Task: estimate the r2SCAN with spin-orbit coupling result for Ba2SbTe2F3 (Aem2).
Answer: VB-edge spin splitting Δv from r2SCAN 3 meV, Rashba spin-orbit coupling strength at the top of the valence band in r2SCAN 0.13 eV Å, proportion of spin along one axis at the top of the valence band (r2SCAN meta-GGA) 100 %, r²SCAN-calculated overall uniaxial share of spin polarisation at the valence band edge 100 % and CB-edge spin splitting Δc from r2SCAN 139 meV

Q: What does r2SCAN with spin-orbit coupling give for AgMgInI6 (R3)?
A: The VB-edge spin splitting Δv from r2SCAN is 6 meV, the Rashba spin-orbit coupling strength at the top of the valence band in r2SCAN is 0.04 eV Å, the CB-edge spin splitting Δc from r2SCAN is 34 meV and the ΔE_valley (VBM, r2SCAN) is 0.000 meV.

Q: What does r2SCAN with spin-orbit coupling give for NaInTe2 (R-3m)?
A: The VB-edge spin splitting Δv from r2SCAN is 0.000 meV, the Rashba spin-orbit coupling strength at the top of the valence band in r2SCAN is 0.00 eV Å, the CB-edge spin splitting Δc from r2SCAN is 0.000 meV, the Rashba parameter at the conduction band minimum (r2SCAN) is 0.00 eV Å and the ΔE_valley (VBM, r2SCAN) is 0.000 meV.

Q: What does r2SCAN with spin-orbit coupling give for cesium triiodogermanate (Pmn2_1)?
A: The VB-edge spin splitting Δv from r2SCAN is 0.000 meV, the Rashba spin-orbit coupling strength at the top of the valence band in r2SCAN is 0.04 eV Å, the CB-edge spin splitting Δc from r2SCAN is 71 meV, the Rashba parameter at the conduction band minimum (r2SCAN) is 1.96 eV Å and the single-axis share of the spin texture at the conduction band minimum in r²SCAN is 97 %.

Task: estimate the r2SCAN with spin-orbit coupling result for Ga2SnSiS6 (P1).
Answer: VB-edge spin splitting Δv from r2SCAN 1 meV, Rashba spin-orbit coupling strength at the top of the valence band in r2SCAN 0.03 eV Å, CB-edge spin splitting Δc from r2SCAN 83 meV and ΔE_valley (VBM, r2SCAN) 0.000 meV

Task: estimate the r2SCAN with spin-orbit coupling result for TlYSe2 (R3m).
Answer: VB-edge spin splitting Δv from r2SCAN 0.000 meV, Rashba spin-orbit coupling strength at the top of the valence band in r2SCAN 0.04 eV Å, CB-edge spin splitting Δc from r2SCAN 9 meV, Rashba parameter at the conduction band minimum (r2SCAN) 0.30 eV Å and single-axis share of the spin texture at the conduction band minimum in r²SCAN 73 %

Task: estimate the r2SCAN with spin-orbit coupling result for CsI3Cl2 (Amm2).
Answer: VB-edge spin splitting Δv from r2SCAN 201 meV, CB-edge spin splitting Δc from r2SCAN 36 meV, Rashba parameter at the conduction band minimum (r2SCAN) 0.31 eV Å, single-axis share of the spin texture at the conduction band minimum in r²SCAN 91 % and r2SCAN overall share of conduction-band-edge spins along a single axis 91 %

Task: estimate the r2SCAN with spin-orbit coupling result for Na4BaAs2 (R-3m).
Answer: VB-edge spin splitting Δv from r2SCAN 0.000 meV, Rashba spin-orbit coupling strength at the top of the valence band in r2SCAN 0.00 eV Å, CB-edge spin splitting Δc from r2SCAN 0.000 meV, Rashba parameter at the conduction band minimum (r2SCAN) 0.00 eV Å and ΔE_valley (VBM, r2SCAN) 0.000 meV

Q: What does r2SCAN with spin-orbit coupling give for KSn2H (P3m1)?
A: The VB-edge spin splitting Δv from r2SCAN is 0.000 meV, the Rashba spin-orbit coupling strength at the top of the valence band in r2SCAN is 0.00 eV Å, the CB-edge spin splitting Δc from r2SCAN is 10 meV, the Rashba parameter at the conduction band minimum (r2SCAN) is 0.90 eV Å and the single-axis share of the spin texture at the conduction band minimum in r²SCAN is 50 %.

Task: estimate the r2SCAN with spin-orbit coupling result for HgInAlTe4 (I-4).
Answer: VB-edge spin splitting Δv from r2SCAN 0.000 meV, Rashba spin-orbit coupling strength at the top of the valence band in r2SCAN 0.10 eV Å, CB-edge spin splitting Δc from r2SCAN 0.000 meV, Rashba parameter at the conduction band minimum (r2SCAN) 0.19 eV Å and single-axis share of the spin texture at the conduction band minimum in r²SCAN 50 %

Task: estimate the r2SCAN with spin-orbit coupling result for rubidium tribromide (P2_1).
Answer: VB-edge spin splitting Δv from r2SCAN 16 meV, Rashba spin-orbit coupling strength at the top of the valence band in r2SCAN 0.15 eV Å, proportion of spin along one axis at the top of the valence band (r2SCAN meta-GGA) 90 %, r²SCAN-calculated overall uniaxial share of spin polarisation at the valence band edge 81 % and CB-edge spin splitting Δc from r2SCAN 28 meV

Q: What does r2SCAN with spin-orbit coupling give for CsGe2Br5 (Cm)?
A: The VB-edge spin splitting Δv from r2SCAN is 16 meV, the Rashba spin-orbit coupling strength at the top of the valence band in r2SCAN is 0.28 eV Å, the proportion of spin along one axis at the top of the valence band (r2SCAN meta-GGA) is 94 %, the r²SCAN-calculated overall uniaxial share of spin polarisation at the valence band edge is 77 % and the CB-edge spin splitting Δc from r2SCAN is 4 meV.

Task: estimate the r2SCAN with spin-orbit coupling result for Sn2SeS (Pmn2_1).
Answer: VB-edge spin splitting Δv from r2SCAN 1 meV, CB-edge spin splitting Δc from r2SCAN 0.000 meV, Rashba parameter at the conduction band minimum (r2SCAN) 0.08 eV Å, single-axis share of the spin texture at the conduction band minimum in r²SCAN 97 % and r2SCAN overall share of conduction-band-edge spins along a single axis 97 %

Q: What does r2SCAN with spin-orbit coupling give for vacancy-ordered double perovskite Rb2HfBr6 (Fm-3m)?
A: The VB-edge spin splitting Δv from r2SCAN is 0.000 meV, the Rashba spin-orbit coupling strength at the top of the valence band in r2SCAN is 0.00 eV Å, the conduction-band ΔSO (r2SCAN+SOC) is 0.290 eV, the CB-edge spin splitting Δc from r2SCAN is 0.000 meV and the Rashba parameter at the conduction band minimum (r2SCAN) is 0.00 eV Å.

Q: What does r2SCAN with spin-orbit coupling give for Ba2MgCl6 (Fm-3m)?
A: The VB-edge spin splitting Δv from r2SCAN is 0.000 meV, the Rashba spin-orbit coupling strength at the top of the valence band in r2SCAN is 0.00 eV Å, the CB-edge spin splitting Δc from r2SCAN is 0.000 meV, the Rashba parameter at the conduction band minimum (r2SCAN) is 0.00 eV Å and the ΔE_valley (VBM, r2SCAN) is 0.000 meV.

Q: What does r2SCAN with spin-orbit coupling give for TlAsS2 (Cc)?
A: The VB-edge spin splitting Δv from r2SCAN is 3 meV, the Rashba spin-orbit coupling strength at the top of the valence band in r2SCAN is 0.18 eV Å, the proportion of spin along one axis at the top of the valence band (r2SCAN meta-GGA) is 59 %, the r²SCAN-calculated overall uniaxial share of spin polarisation at the valence band edge is 52 % and the CB-edge spin splitting Δc from r2SCAN is 23 meV.